2H-WSe2 (P63/mmc) with Nb on 3.12% of the W sites (5.0×10²⁰ cm⁻³), bulk layered crystal, periodic array of neutral dopants, at the undoped r2SCAN+rVV10 lattice, no spin-orbit coupling by r2SCAN on r2SCAN+rVV10 geometries (remark: not checked against measurements) → shift of the valence band edge on doping (aligned at the host's cores) 0.053 eV, spectral weight kept by the valence band edge 97 %, share of the valence band edge on Nb 3.4 %, shift of the conduction band edge on doping (aligned at the host's cores) 0.024 eV, spectral weight kept by the conduction band edge 99 %, share of the conduction band edge on Nb 1.0 %
C2/m β-Ga2O3 with 8.33% Ge-for-Ga substitution (3.2×10²¹ dopants per cm³), ordered array of neutral impurities, 4 nearest-neighbor O, pure host's r2SCAN lattice, local symmetry Cs, spin-orbit coupling neglected by LAK on r2SCAN geometries (remark: not checked against measurements; another form is close in energy, and other methods may prefer it) → shift of the valence band edge on doping (aligned at the host's cores) -0.097 eV, spectral weight kept by the valence band edge 95 %, share of the valence band edge on Ge 0.1 %, shift of the conduction band edge on doping (aligned at the host's cores) -0.380 eV, spectral weight kept by the conduction band edge 94 %, share of the conduction band edge on Ge 11 %
InGaZnO4 in the R3m structure with 11.1% Sb occupancy of the In positions (dopant density 1.4×10²¹ cm⁻³), crystal with separate Ga and Zn layers, neutral dopants in a periodic supercell, undoped r2SCAN lattice parameters, without SOC by TASK on r2SCAN geometries (remark: not checked against measurements) → shift of the valence band edge on doping (aligned at the host's cores) -0.002 eV, spectral weight kept by the valence band edge 100 %, share of the valence band edge on Sb 0.0 %
In-site-doped InAs (F-43m) with 5.6×10²⁰ Ge atoms per cm³ (3.12% of that sublattice), ordered doping with neutral centers, lattice parameters constrained to undoped r2SCAN+rVV10 values, excluding spin-orbit coupling by TASK on r2SCAN geometries (remark: not checked against measurements) → shift of the valence band edge on doping (aligned at the host's cores) -0.036 eV, spectral weight kept by the valence band edge 99 %, share of the valence band edge on Ge 0.3 %, shift of the conduction band edge on doping (aligned at the host's cores) -0.217 eV, spectral weight kept by the conduction band edge 86 %, share of the conduction band edge on Ge 6.0 %
As-site-doped InAs (F-43m) with 5.6×10²⁰ O atoms per cm³ (3.12% of that sublattice), ordered doping with neutral centers, lattice parameters constrained to undoped r2SCAN+rVV10 values, excluding spin-orbit coupling by HSE06 on r2SCAN geometries (remark: not checked against measurements; its carriers are neither clearly free nor bound) → shift of the valence band edge on doping (aligned at the host's cores) -0.067 eV, spectral weight kept by the valence band edge 92 %, share of the valence band edge on O 0.9 %
tellurium-doped Si3Ge (P-4m2) containing 7.5×10²⁰ cm⁻³ of substitutional Te_Ge (6.25% of that sublattice), non-SOC calculation, ordered alloy host at its undoped r2SCAN lattice constants, periodic neutral impurity array by TASK on r2SCAN geometries (remark: not checked against measurements) → shift of the valence band edge on doping (aligned at the host's cores) -0.094 eV, spectral weight kept by the valence band edge 98 %, share of the valence band edge on Te 2.6 %, shift of the conduction band edge on doping (aligned at the host's cores) -0.389 eV, spectral weight kept by the conduction band edge 82 %, share of the conduction band edge on Te 8.0 %
Ge (Fd-3m) with Bi on 3.12% of the Ge sites (1.4×10²¹ cm⁻³), periodic array of neutral dopants, at the undoped r2SCAN lattice, no spin-orbit coupling, conduction band edge taken at L by LAK on r2SCAN geometries (remark: not checked against measurements) → shift of the valence band edge on doping (aligned at the host's cores) -0.054 eV, spectral weight kept by the valence band edge 98 %, share of the valence band edge on Bi 4.6 %, shift of the conduction band edge on doping (aligned at the host's cores) -0.135 eV, spectral weight kept by the conduction band edge 96 %, share of the conduction band edge on Bi 3.8 %
SnO2 (P42/mnm) doped on the Sn site at an atomic ratio Ge/(Ge+Sn) of 4.17% (1.1×10²¹ cm⁻³), without spin-orbit coupling, periodic arrangement of neutral dopant atoms, undoped bulk r2SCAN cell dimensions by LAK on r2SCAN geometries (remark: not checked against measurements) → shift of the valence band edge on doping (aligned at the host's cores) 0.060 eV, spectral weight kept by the valence band edge 97 %, share of the valence band edge on Ge 0.0 %, shift of the conduction band edge on doping (aligned at the host's cores) -0.085 eV, spectral weight kept by the conduction band edge 99 %, share of the conduction band edge on Ge 3.0 %
As-site-doped InAs (F-43m) with 5.6×10²⁰ Se atoms per cm³ (3.12% of that sublattice), ordered doping with neutral centers, lattice parameters constrained to undoped r2SCAN+rVV10 values, excluding spin-orbit coupling by DFT-r2SCAN (remark: not checked against measurements) → shift of the valence band edge on doping (aligned at the host's cores) -0.065 eV, spectral weight kept by the valence band edge 98 %, share of the valence band edge on Se 1.4 %, shift of the conduction band edge on doping (aligned at the host's cores) -0.074 eV, spectral weight kept by the conduction band edge 99 %, share of the conduction band edge on Se 1.1 %
InGaZnO4 in the R3m structure with 11.1% Sb occupancy of the Ga positions (dopant density 1.4×10²¹ cm⁻³), crystal with separate Ga and Zn layers, neutral dopants in a periodic supercell, undoped r2SCAN lattice parameters, without SOC by HSE06 on r2SCAN geometries (remark: not checked against measurements) → shift of the valence band edge on doping (aligned at the host's cores) 0.003 eV, spectral weight kept by the valence band edge 97 %, share of the valence band edge on Sb 0.2 %
Ge:C (Fd-3m, 3.12 at.% substitutional, N_C = 1.4×10²¹ cm⁻³), neutral dopants on a regular lattice, r2SCAN cell of the dopant-free crystal, SOC off, L valley used for the CBM by TASK on r2SCAN geometries (remark: not checked against measurements) → shift of the valence band edge on doping (aligned at the host's cores) -0.046 eV, spectral weight kept by the valence band edge 93 %, share of the valence band edge on C 2.6 %, shift of the conduction band edge on doping (aligned at the host's cores) -0.197 eV, spectral weight kept by the conduction band edge 89 %, share of the conduction band edge on C 2.7 %
heavily Be-doped GaN (P6₃mc) at a doping level of 9.2×10²⁰ cm⁻³ (2.08% of Ga replaced), without spin-orbit coupling, periodic arrangement of neutral dopant atoms, undoped bulk r2SCAN cell dimensions by DFT-r2SCAN (remark: not checked against measurements) → shift of the valence band edge on doping (aligned at the host's cores) 0.058 eV, spectral weight kept by the valence band edge 97 %, share of the valence band edge on Be 0.3 %, shift of the conduction band edge on doping (aligned at the host's cores) 0.064 eV, spectral weight kept by the conduction band edge 100 %, share of the conduction band edge on Be 0.3 %
nitrogen-doped Si3Ge (P-4m2) containing 7.5×10²⁰ cm⁻³ of substitutional N_Si (2.08% of that sublattice), ordered alloy, periodic array of neutral dopants, site beside 4 Si, at the undoped r2SCAN lattice, site symmetry m, no spin-orbit coupling by HSE06 on r2SCAN geometries (remark: not checked against measurements) → shift of the valence band edge on doping (aligned at the host's cores) -0.035 eV, spectral weight kept by the valence band edge 88 %, share of the valence band edge on N 1.9 %, spin splitting of the valence band edge (minority minus majority) -0.032 eV, shift of the conduction band edge on doping (aligned at the host's cores) 0.023 eV, spectral weight kept by the conduction band edge 96 %
2H-WSe2 (P63/mmc) with Nb on 12.5% of the W sites (2.0×10²¹ cm⁻³), bulk layered crystal, periodic array of neutral dopants, at the undoped r2SCAN+rVV10 lattice, no spin-orbit coupling by TASK on r2SCAN+rVV10 geometries (remark: not checked against measurements) → shift of the valence band edge on doping (aligned at the host's cores) 0.193 eV, spectral weight kept by the valence band edge 94 %, share of the valence band edge on Nb 12 %, spin splitting of the valence band edge (minority minus majority) 0.018 eV, shift of the conduction band edge on doping (aligned at the host's cores) 0.084 eV, spectral weight kept by the conduction band edge 95 %
As-site-doped InAs (F-43m) with 5.6×10²⁰ Bi atoms per cm³ (3.12% of that sublattice), ordered doping with neutral centers, lattice parameters constrained to undoped r2SCAN+rVV10 values, excluding spin-orbit coupling by LAK on r2SCAN geometries (remark: not checked against measurements) → shift of the valence band edge on doping (aligned at the host's cores) 0.078 eV, spectral weight kept by the valence band edge 94 %, share of the valence band edge on Bi 7.6 %, shift of the conduction band edge on doping (aligned at the host's cores) 0.016 eV, spectral weight kept by the conduction band edge 99 %, share of the conduction band edge on Bi 1.2 %
InGaZnO4 in the R3m structure with 25% Ge occupancy of the Ga positions (dopant density 3.1×10²¹ cm⁻³), crystal with separate Ga and Zn layers, neutral dopants in a periodic supercell, undoped r2SCAN lattice parameters, without SOC by TASK on r2SCAN geometries (remark: not checked against measurements) → shift of the valence band edge on doping (aligned at the host's cores) -0.136 eV, spectral weight kept by the valence band edge 99 %, share of the valence band edge on Ge 0.1 %, shift of the conduction band edge on doping (aligned at the host's cores) -0.413 eV, spectral weight kept by the conduction band edge 96 %, share of the conduction band edge on Ge 9.5 %
SnO2 (P42/mnm) with Cl on 1.04% of the O sites (5.7×10²⁰ cm⁻³), periodic array of neutral dopants, at the undoped r2SCAN lattice, site symmetry mm2, no spin-orbit coupling by DFT-r2SCAN (remark: not checked against measurements; another form is close in energy, and other methods may prefer it) → shift of the valence band edge on doping (aligned at the host's cores) -0.014 eV, spectral weight kept by the valence band edge 97 %, share of the valence band edge on Cl 0.3 %, shift of the conduction band edge on doping (aligned at the host's cores) -0.017 eV, spectral weight kept by the conduction band edge 99 %, share of the conduction band edge on Cl 0.5 %
InP:Sn (F-43m, [Sn] = 1.2×10²¹ cm⁻³, 6.25% of the In sublattice), ordered doping with neutral centers, lattice parameters constrained to undoped r2SCAN+rVV10 values, excluding spin-orbit coupling by TASK on r2SCAN geometries (remark: not checked against measurements; its carriers are neither clearly free nor bound) → shift of the valence band edge on doping (aligned at the host's cores) -0.047 eV, spectral weight kept by the valence band edge 99 %, share of the valence band edge on Sn 1.0 %, spin splitting of the valence band edge (minority minus majority) 0.033 eV
SnO2 (P42/mnm) doped on the Sn site at an atomic ratio Ce/(Ce+Sn) of 6.25% (1.7×10²¹ cm⁻³), without spin-orbit coupling, periodic arrangement of neutral dopant atoms, undoped bulk r2SCAN cell dimensions by HSE06 on r2SCAN geometries (remark: not checked against measurements) → shift of the valence band edge on doping (aligned at the host's cores) -0.007 eV, spectral weight kept by the valence band edge 98 %, share of the valence band edge on Ce 0.0 %, shift of the conduction band edge on doping (aligned at the host's cores) 0.370 eV, spectral weight kept by the conduction band edge 86 %, share of the conduction band edge on Ce 0.5 %
Ti-doped SnO2 (P42/mnm, 2.08% of Sn sites substituted, 5.7×10²⁰ cm⁻³), without spin-orbit coupling, periodic arrangement of neutral dopant atoms, undoped bulk r2SCAN cell dimensions by LAK on r2SCAN geometries (remark: not checked against measurements) → shift of the valence band edge on doping (aligned at the host's cores) 0.018 eV, spectral weight kept by the valence band edge 99 %, share of the valence band edge on Ti 0.0 %, shift of the conduction band edge on doping (aligned at the host's cores) 0.065 eV, spectral weight kept by the conduction band edge 98 %, share of the conduction band edge on Ti 0.4 %
Ge-site-doped SiGe (F-43m) with 2.2×10²⁰ Al atoms per cm³ (0.926% of that sublattice), non-SOC calculation, ordered alloy host at its undoped r2SCAN lattice constants, periodic neutral impurity array by TASK on r2SCAN geometries (remark: not checked against measurements) → shift of the valence band edge on doping (aligned at the host's cores) 0.041 eV, spectral weight kept by the valence band edge 98 %, share of the valence band edge on Al 0.8 %, shift of the conduction band edge on doping (aligned at the host's cores) 0.015 eV, spectral weight kept by the conduction band edge 99 %, share of the conduction band edge on Al 0.2 %
Ge (Fd-3m) with Si on 0.781% of the Ge sites (3.4×10²⁰ cm⁻³), periodic array of neutral dopants, at the undoped r2SCAN lattice, no spin-orbit coupling, conduction band edge taken at L by TASK on r2SCAN geometries (remark: not checked against measurements) → shift of the valence band edge on doping (aligned at the host's cores) -0.005 eV, spectral weight kept by the valence band edge 100 %, share of the valence band edge on Si 0.5 %, shift of the conduction band edge on doping (aligned at the host's cores) 0.001 eV, spectral weight kept by the conduction band edge 100 %, share of the conduction band edge on Si 0.6 %
Ge:N (Fd-3m, 3.12 at.% substitutional, N_N = 1.4×10²¹ cm⁻³), neutral dopants on a regular lattice, r2SCAN cell of the dopant-free crystal, SOC off, L valley used for the CBM by TASK on r2SCAN geometries (remark: not checked against measurements) → shift of the valence band edge on doping (aligned at the host's cores) -0.159 eV, spectral weight kept by the valence band edge 86 %, share of the valence band edge on N 3.5 %
Al-doped In2O3 (Ia-3, 9.5×10²⁰ cm⁻³, 3.12% of In sites substituted), neutral dopant in a periodic supercell, site coordinated by 6 O, undoped r2SCAN lattice parameters, site symmetry -3, without SOC by HSE06 on r2SCAN geometries (remark: not checked against measurements; another form is close in energy, and other methods may prefer it) → shift of the valence band edge on doping (aligned at the host's cores) 0.027 eV, spectral weight kept by the valence band edge 93 %, share of the valence band edge on Al 0.1 %, shift of the conduction band edge on doping (aligned at the host's cores) 0.020 eV, spectral weight kept by the conduction band edge 100 %, share of the conduction band edge on Al 0.8 %
SiGe:Tl (F-43m, [Tl] = 1.5×10²¹ cm⁻³, 6.25% of the Si sublattice), non-SOC calculation, ordered alloy host at its undoped r2SCAN lattice constants, periodic neutral impurity array by HSE06 on r2SCAN geometries (remark: not checked against measurements) → shift of the valence band edge on doping (aligned at the host's cores) 0.337 eV, spectral weight kept by the valence band edge 82 %, share of the valence band edge on Tl 8.7 %, shift of the conduction band edge on doping (aligned at the host's cores) 0.086 eV, spectral weight kept by the conduction band edge 96 %, share of the conduction band edge on Tl 3.1 %
1.56 at.% Bi-substituted Ge (Fd-3m, impurity density 6.8×10²⁰ cm⁻³), neutral dopants on a regular lattice, r2SCAN cell of the dopant-free crystal, SOC off, L valley used for the CBM by HSE06 on r2SCAN geometries (remark: not checked against measurements) → shift of the valence band edge on doping (aligned at the host's cores) -0.041 eV, spectral weight kept by the valence band edge 99 %, share of the valence band edge on Bi 2.2 %, shift of the conduction band edge on doping (aligned at the host's cores) -0.100 eV, spectral weight kept by the conduction band edge 95 %, share of the conduction band edge on Bi 2.8 %
Si-site-doped SiGe (F-43m) with 8.7×10²⁰ P atoms per cm³ (3.7% of that sublattice), non-SOC calculation, ordered alloy host at its undoped r2SCAN lattice constants, periodic neutral impurity array by LAK on r2SCAN geometries (remark: not checked against measurements) → shift of the valence band edge on doping (aligned at the host's cores) -0.062 eV, spectral weight kept by the valence band edge 98 %, share of the valence band edge on P 1.4 %, shift of the conduction band edge on doping (aligned at the host's cores) -0.059 eV, spectral weight kept by the conduction band edge 96 %, share of the conduction band edge on P 4.1 %
As-site-doped GaAs (F-43m) with 6.9×10²⁰ N atoms per cm³ (3.12% of that sublattice), without spin-orbit coupling, periodic arrangement of neutral dopant atoms, undoped bulk r2SCAN cell dimensions by HSE06 on r2SCAN geometries (remark: not checked against measurements) → shift of the valence band edge on doping (aligned at the host's cores) -0.035 eV, spectral weight kept by the valence band edge 95 %, share of the valence band edge on N 1.2 %, shift of the conduction band edge on doping (aligned at the host's cores) -0.570 eV, spectral weight kept by the conduction band edge 58 %, share of the conduction band edge on N 5.5 %
SnO2 (P42/mnm) doped on the Sn site at an atomic ratio Bi/(Bi+Sn) of 4.17% (1.1×10²¹ cm⁻³), without spin-orbit coupling, periodic arrangement of neutral dopant atoms, undoped bulk r2SCAN cell dimensions by TASK on r2SCAN geometries (remark: not checked against measurements; its carriers are neither clearly free nor bound) → shift of the valence band edge on doping (aligned at the host's cores) -0.015 eV, spectral weight kept by the valence band edge 99 %, share of the valence band edge on Bi 0.0 %, spin splitting of the valence band edge (minority minus majority) 0.027 eV
4H-SiC (P63mc) at a substitutional Sn doping level of 7.6×10²⁰/cm³ (1.56% of Si lattice sites), ordered array of neutral impurities on hexagonal (h) sites, 4 nearest-neighbor C, pure host's r2SCAN lattice, local symmetry 3m, spin-orbit coupling neglected by TASK on r2SCAN geometries (remark: not checked against measurements; another form is close in energy, and other methods may prefer it) → shift of the valence band edge on doping (aligned at the host's cores) 0.010 eV, spectral weight kept by the valence band edge 96 %, share of the valence band edge on Sn 1.5 %, shift of the conduction band edge on doping (aligned at the host's cores) 0.007 eV, spectral weight kept by the conduction band edge 97 %, share of the conduction band edge on Sn 1.6 %
4H-SiC (space group P6₃mc) in which Te replaces 2.08% of the Si atoms (1.0×10²¹ cm⁻³), ordered array of neutral impurities on hexagonal (h) sites, 4 nearest-neighbor C, pure host's r2SCAN lattice, local symmetry 3m, spin-orbit coupling neglected by LAK on r2SCAN geometries (remark: not checked against measurements; another form is close in energy, and other methods may prefer it) → shift of the valence band edge on doping (aligned at the host's cores) -0.038 eV, spectral weight kept by the valence band edge 98 %, share of the valence band edge on Te 0.6 %
InGaZnO4 in the R3m structure with 11.1% Nb occupancy of the In positions (dopant density 1.4×10²¹ cm⁻³), crystal with separate Ga and Zn layers, neutral dopants in a periodic supercell, undoped r2SCAN lattice parameters, Cs site symmetry, without SOC by DFT-r2SCAN (remark: not checked against measurements; another form is close in energy, and other methods may prefer it) → shift of the valence band edge on doping (aligned at the host's cores) 0.024 eV, spectral weight kept by the valence band edge 99 %, share of the valence band edge on Nb 0.1 %, spin splitting of the valence band edge (minority minus majority) 0.001 eV, shift of the conduction band edge on doping (aligned at the host's cores) 0.049 eV, spectral weight kept by the conduction band edge 93 %